DFT results

BaPtZn2Sn [I4mm] by DFT (r2SCAN) → c-axis resistivity scaling figure of merit (ρ$_{0λ}$) 24.17 10⁻¹⁶ Ω m²
Hf3 Nb2 Sc1 [#189] by DFT-PBEsol → c-axis resistivity scaling figure of merit (ρ$_{0λ}$) 14.89 10⁻¹⁶ Ω m²
hcp Sn [#194] by DFT-PBEsol → c-axis resistivity scaling figure of merit (ρ$_{0λ}$) 6.404 10⁻¹⁶ Ω m²
Nb1 Ru5 [#189] by DFT (r2SCAN) → c-axis resistivity scaling figure of merit (ρ$_{0λ}$) 6.115 10⁻¹⁶ Ω m²